With r2SCAN, we obtain for orthorhombic LaYO3 a mean atomic volume of 15.3 Å³ per atom.

With r2SCAN, we obtain for RbMgAlF6 in Imma a mean atomic volume of 13.7 Å³ per atom.

With r2SCAN, we obtain for Y5Pd2In4 in Pbam a mean atomic volume of 24.4 Å³ per atom.

With r²SCAN+rVV10, we obtain for Tl5ScO4 in P2/c a bulk modulus of 22 GPa.

Calculations on AgNiOsO4 in P2/m with r²SCAN+U yield a crystallographic density Dx of 7.11 g/cm^3.

With r2SCAN, we obtain for NaBTeO5 in Cc a net magnetization of 0.00 μB per atom.

Calculations on LaCuGe in P6_3/mmc with r2SCAN yield a ΔEf of -0.74 eV per atom.

Calculations on La2CrO6 in Fm-3m with PBE yield a ΔEf of -2.50 eV per atom.

Calculations on LaNi4Cu in P6/mmm with r2SCAN yield a crystallographic density Dx of 8.51 g/cm^3, a decomposition energy (negative if stable) of 0 meV per atom, a crystal binding energy relative to isolated atoms of 4.63 eV per atom and a N(EF) of 0.61 per eV per atom.

With r²SCAN+rVV10, we obtain for MnUF6 in R-3 a max. atomic moment of 4.20 μ_B, a net magnetization of 0.67 T and a ferromagnetic stabilization energy relative to the lowest competing magnetic order of 5 meV per magnetic atom.

With PBE, we obtain for Tl3AsS4 in I-43m a ΔEf of -0.26 eV per atom.

Calculations on NaTiH4 in P-6 with PET-OMat, harmonic (on a structure that the potential relaxed and DFT didn't) yield a lowest Γ-point optical phonon frequency from a machine-learned potential (negative if imaginary) of 77 cm⁻¹, an ω_max(Γ) (MLIP, no LO-TO splitting) of 1355 cm⁻¹, a minimum phonon frequency over cell-doubling q-points with a machine-learned interatomic potential (negative values denote imaginary frequencies) of 69 cm⁻¹, a MLIP minimum phonon frequency ω_min (negative if imaginary, otherwise 0) of 0 cm⁻¹, a maximum phonon frequency (machine-learning potential) of 1355 cm⁻¹ and a mean phonon frequency ⟨ω⟩ (MLIP) of 726 cm⁻¹.